Computed values

Fe3Ni in Cmmm
functional: RPA@PBEsol
remark: doubtful: it includes the strain energy of another functional's geometry
total energy with respect to the R-3m structure: 19.15 meV/atom

AlCuSiTe4 in I-4
functional: WC
remark: doubtful: it includes the strain energy of another functional's geometry
heat of formation: -0.17 eV/atom

InB2 in P6/mmm
functional: PET-OMAD-S (machine-learned potential)
heat of formation: 0.54 eV/atom

CaO3Zn2 in P3m1
functional: PBEsol
remark: doubtful
static dielectric constant ε_0: 9.8

TaAs2 (tantalum diarsenide) in C2/m
functional: HSE06
computed E_gap: 0.00 eV

Mo2NbSe8W in P3m1
functional: HSE06+D3(BJ)
atomic volume: 19.2 Å³ per atom

AgPd2 in I4/mmm
functional: RPA@PBEsol
remark: doubtful: it includes the strain energy of another functional's geometry
heat of formation: -0.03 eV/atom

anti-Ruddlesden–Popper Ca4As2O in I4/mmm, -0.75% biaxial strain in the (100) plane
functional: PBEsol
atomic volume: 21.9 Å³ per atom

AlCTiW in P-6m2, +1% uniaxial strain along [1-100]
functional: PBEsol
atomic volume: 13.3 Å³ per atom

Sr2AuSbO6 in C2/m, on the lattice of Sr2AuBiO6
functional: HSE06
effective mass of electrons: 2.45 m₀

Ca2IP in P3m1
functional: SCAN
heat of formation: -1.61 eV/atom

PbAs2S4 in R-3m
functional: r2SCAN+rVV10
effective mass of electrons: 0.23 m₀

BCeIr3 in Pm-3m
functional: LDA
heat of formation: -0.48 eV/atom

AgCuGeHgTe4 in C2, C2 order
functional: PBEsol
heat of formation: -0.01 eV/atom

AgCd in Pm-3m, +0.75% biaxial strain in the (001) plane
functional: PET-OMat-S (machine-learned potential)
lowest q = 0 optical phonon frequency ν_opt (minus sign if imaginary): 119.1 cm⁻¹

CoFe5GeMn in P2/m, +2% biaxial strain in the (100) plane
functional: PBEsol
atomic volume: 11.4 Å³ per atom